Computed values

## chalcopyrite copper indium sulfide
PBEsol results
shear modulus (Hill average): 26.57 GPa
Young's modulus (Hill average): 71.37 GPa
elastic constant C11: 96.23 GPa
elastic constant C12: 64.77 GPa
elastic constant C13: 65.86 GPa
elastic constant C33: 97.34 GPa

## rhombohedral InGa4P3As2 [R3m]
SevenNet-0+D3(BJ) (machine-learned potential) results
shear modulus (Hill average): 25.54 GPa
Young's modulus (Hill average): 68.33 GPa
elastic constant C11: 105.2 GPa
elastic constant C12: 52.09 GPa
elastic constant C13: 49.09 GPa
elastic constant C33: 121.2 GPa

## tetragonal Rb2NaZrOF5 [I4mm]
PBEsol results
shear modulus (Hill average): 22.14 GPa
Young's modulus (Hill average): 55.83 GPa
elastic constant C11: 66.49 GPa
elastic constant C12: 28.76 GPa
elastic constant C13: 23.72 GPa

## Sr2InRh3O8 [R3m]
PBE0-1/3 results
shear modulus (Hill average): 26.79 GPa
Young's modulus (Hill average): 75.44 GPa
elastic constant C11: 246.9 GPa
elastic constant C12: 115.3 GPa
elastic constant C13: 79.52 GPa
elastic constant C33: 202.3 GPa

## monoclinic Sr2Ca2Cd2As2SbP [Cm]
SevenNet-0+D3(BJ) (machine-learned potential) results
shear modulus (Hill average): 19.74 GPa
Young's modulus (Hill average): 51.83 GPa
highest zone-centre vibration of the computed cell: 224.8 cm⁻¹
energy of mixing from SrCaCdAsSb and SrCaCdAsP in the Cmc21 structure: 9.181 meV/atom
Poisson's ratio (Hill average): 0.313
longitudinal speed of sound in a polycrystal: 3.839 km/s

## xenotime yttrium orthophosphate
r2SCAN results
shear modulus (Hill average): 67.09 GPa
Young's modulus (Hill average): 175.2 GPa
elastic constant C11: 279.8 GPa
elastic constant C12: 30.65 GPa
elastic constant C13: 99.75 GPa
elastic constant C33: 376.0 GPa

## tetragonal strontium thioaluminate (SrAl2S4) [I422]
PBEsol results
shear modulus (Hill average): 24.99 GPa
Young's modulus (Hill average): 62.04 GPa
elastic constant C11: 61.65 GPa
elastic constant C12: 22.24 GPa
elastic constant C13: 20.13 GPa

## gamma-CuI [F-43m], at 0.5 GPa
LDA results
shear modulus (Hill average): 18.24 GPa
Young's modulus (Hill average): 49.62 GPa
elastic constant C11: 72.92 GPa
elastic constant C12: 52.00 GPa
elastic constant C44: 26.47 GPa
measured: CuI (sphalerite, F-43m) at ambient pressure: C11 = 45.1 GPa, C12 = 30.7 GPa, C44 = 18.2 GPa

## hexagonal KCaScF6 [P-6]
PET-MAD-S 1.6 (machine-learned potential) results
shear modulus (Hill average): 42.26 GPa
Young's modulus (Hill average): 109.9 GPa
Poisson's ratio (Hill average): 0.300
longitudinal speed of sound in a polycrystal: 6.399 km/s
transverse speed of sound in a polycrystal: 3.421 km/s
elastic Debye temperature: 494.6 K

## rhombohedral Rb2AuBr [R-3m]
SevenNet-0+D3(BJ) (machine-learned potential) results
remark: doubtful: it relaxed to a cell whose proportions differ from the given one's by over 8%
shear modulus (Hill average): 7.36 GPa
Young's modulus (Hill average): 18.85 GPa
elastic constant C11: 21.13 GPa
elastic constant C12: 8.27 GPa
elastic constant C13: 11.63 GPa
elastic constant C33: 25.43 GPa

## orthorhombic AlGa3C2O2 [Fmm2]
SevenNet-l3i5 (machine-learned potential) results
shear modulus (Hill average): 64.69 GPa
Young's modulus (Hill average): 167.6 GPa
highest zone-centre vibration of the computed cell: 695.9 cm⁻¹
energy of mixing from Al2CO and Ga2CO in the P-4m2 structure: -13.52 meV/atom
Poisson's ratio (Hill average): 0.295
longitudinal speed of sound in a polycrystal: 6.716 km/s

## BeMn4Se2Te3 [Cm]
SevenNet-l3i5 (machine-learned potential) results
remark: not the ground state
shear modulus (Hill average): 12.40 GPa
Young's modulus (Hill average): 34.40 GPa
Poisson's ratio (Hill average): 0.387
longitudinal speed of sound in a polycrystal: 3.822 km/s
transverse speed of sound in a polycrystal: 1.642 km/s
elastic Debye temperature: 182.4 K

## LaIrAs2 [R-3m]
r2SCAN results
shear modulus (Hill average): 65.30 GPa
Young's modulus (Hill average): 166.4 GPa
elastic constant C11: 248.0 GPa
elastic constant C12: 84.99 GPa
elastic constant C13: 79.01 GPa
elastic constant C33: 153.9 GPa

## orthorhombic Rb4Au4Se3S [Imm2]
PET-OMAD-S (machine-learned potential) results
shear modulus (Hill average): 6.11 GPa
Young's modulus (Hill average): 16.03 GPa
highest zone-centre vibration of the computed cell: 325.2 cm⁻¹
energy of mixing from RbAuS and RbAuSe in the Cmcm structure: 1.052 meV/atom
Poisson's ratio (Hill average): 0.311
longitudinal speed of sound in a polycrystal: 1.897 km/s

## triclinic RbCdYBr3Cl3 [P1]
PET-MAD-S 1.6 (machine-learned potential) results
shear modulus (Hill average): 5.22 GPa
Young's modulus (Hill average): 13.82 GPa
highest zone-centre vibration of the computed cell: 255.4 cm⁻¹
energy of mixing from RbCdYBr6 and RbCdYCl6 in the P312 structure: -2.617 meV/atom
Poisson's ratio (Hill average): 0.324
longitudinal speed of sound in a polycrystal: 2.463 km/s

## Ca2LaNbO6 [C2/m]
SevenNet-l3i5+D3(BJ) (machine-learned potential) results
shear modulus (Hill average): 48.94 GPa
Young's modulus (Hill average): 130.2 GPa
highest zone-centre vibration of the computed cell: 727.6 cm⁻¹
Poisson's ratio (Hill average): 0.331
longitudinal speed of sound in a polycrystal: 6.401 km/s
transverse speed of sound in a polycrystal: 3.220 km/s